According to r2SCAN, Cu2Mn8Se9 (space group Cm) has a crystallographic density D_x of 4.71 g/cm³, an energy above the lowest-energy combination of other phases of 22 meV atom⁻¹ and a cohesive energy of 3.76 eV atom⁻¹.